Computed values

| crystal | symmetry | case | measured | method | result |
|---|---|---|---|---|---|
| LaIr3Be2 | P6/mmm, no. 191 | - | - | r2SCAN meta-GGA | ΔH_f -0.70 eV atom⁻¹ |
| Na2ZnSiS4 | I-4, no. 82 | - | - | HSE06 hybrid DFT | calculated lowest direct bandgap 4.43 eV |
| 1T-HfS2 | - | - | bulk modulus 31.9 GPa | r2SCAN+rVV10 | incompressibility 39 GPa |
| CaFeO2 | P-42_1m, no. 113 | - | - | PBEsol+U+V (U and V by linear response) | maximum local magnetic moment (PBEsol+U+V) 3.28 μB |
| SbBr5 | P6_3/mmc, no. 194 | - | - | HSE06 hybrid DFT | calculated VBM–CBM gap 1.09 eV |
| Na2AgHgF7 | Imma, no. 74 | - | - | r2SCAN meta-GGA | crystal density 5.09 g/cm^3; energy above the convex hull of competing phases 39 meV per atom; cohesive energy (E_coh) 3.03 eV atom⁻¹ |
| TaO2Cl | Cmcm, no. 63 | - | - | DD-r2SCANH with spin-orbit coupling | calculated VBM–CBM gap 4.28 eV |
| Rb3GdF6 | P2_1/c, no. 14 | - | - | r2SCAN+rVV10 | volume 20.7 Å³/atom |
| Li9Ge2 | P-1, no. 2 | - | - | r2SCAN meta-GGA | ΔH_f -0.29 eV atom⁻¹ |
| Cs2FeO3 | C2/c, no. 15 | - | - | r2SCAN+U | calculated lowest direct bandgap 0.95 eV |
| NiTi(BO3)2 | R-3, no. 148 | - | - | GGA-PBE | largest local moment 1.57 μB; saturation magnetisation μ_0M_s 0.00 T; energy advantage of parallel spin alignment over the best alternative arrangement -9 meV per magnetic atom |
| ordered Cd0.25Zn0.75Te | Pm, no. 6 | - | - | HSEsol | net magnetization 0.00 μ_B/atom |
| Tl3CoCl5 | P222_1, no. 17 | - | - | r2SCAN+U | crystal density 5.63 g/cm^3; energy above the convex hull of competing phases 39 meV per atom |
| Rb2PtI2Br4 | I4/mmm, no. 139 | gap: HSE06, wavelength: 589, thickness: 500 | - | an independent-particle absorption spectrum (r2SCAN+rVV10, shifted to HSE06's gap) | calculated absorption onset relative to the band gap 0.74 eV; variation of the optical absorption onset with polarisation 0.01 eV; absorption coefficient at 589 nm 0.52 per μm; theoretical maximum solar cell efficiency for a film 500 nm thick 12.0 % |
| α-Na2Ti3Cl8 | - | - | - | r2SCAN meta-GGA | largest local moment 1.50 μB; saturation magnetisation μ_0M_s 0.00 T; energy advantage of parallel spin alignment over the best alternative arrangement -28 meV per magnetic atom |
| 8H-SiC | P63mc | - | SiC (alpha, P63mc): density 3.15 g/cm³ (single crystal, whisker, from specific gravity); SiC (phase not stated): cohesive energy 1230 kJ/mol (298 K, enthalpy of atomization at 25 C) | GGA-PBE | crystal density 3.17 g/cm^3; energy above the convex hull of competing phases 2 meV per atom; cohesive energy (E_coh) 6.41 eV atom⁻¹ |
| ordered Mg1.5Zn1.5N2 | I2_13, no. 199 | - | - | HSE06 hybrid DFT | volume 11.8 Å³/atom |
| KSiO(OH)3 | R3, no. 146 | - | - | r2SCAN+rVV10 | ΔH_f -1.90 eV atom⁻¹ |
| kyawthuite (BiSbO4) | C2/c, no. 15 | - | - | HSE06 hybrid DFT | calculated VBM–CBM gap 4.29 eV |
| Cr4OS5 | C2, no. 5 | - | - | r2SCAN meta-GGA | ΔH_f -1.15 eV atom⁻¹ |
| BeCN2 | I-4m2, no. 119 | - | - | HSE06 hybrid DFT | net magnetization 0.00 μ_B/atom |
| LaBeFeO4 | P6_3, no. 173 | - | - | r2SCAN+U | crystal density 5.02 g/cm^3; energy above the convex hull of competing phases 210 meV per atom |
| Ba4Ac2GeTe5 | P-3m1, no. 164 | - | - | r2SCAN+rVV10 | ΔH_f -1.86 eV atom⁻¹ |
| Ag2VO4 | Imma, no. 74 | - | - | r2SCAN meta-GGA | largest local moment 0.40 μB; saturation magnetisation μ_0M_s 0.00 T; energy advantage of parallel spin alignment over the best alternative arrangement -16 meV per magnetic atom |